| Crystal | Space group | Theory | Remark | Result |
|---|---|---|---|---|
| FeTiAsSe2 | C2/m, No. 12 | r²SCAN+rVV10 | - | largest atomic moment 2.95 μB; magnetisation 0.00 T; size of the spin polarisation at Fermi level 0.00 %; lead of parallel spins over the best other order -67 meV per magnetic atom |
| Fe2SBr2 | Pc | r²SCAN+rVV10 | the magnetic order is undecided | largest atomic moment 3.38 μB; magnetisation 0.00 T |
| Au2RuMoO6 | P3, No. 143 | r²SCAN+U | the magnetic order is undecided | largest atomic moment 1.52 μB; magnetisation 0.06 T; size of the spin polarisation at Fermi level 13 % |
| GeV2S7 | P-1, No. 2 | r²SCAN+rVV10 | - | largest atomic moment 1.04 μB; magnetisation 0.00 T; lead of parallel spins over the best other order -10 meV per magnetic atom |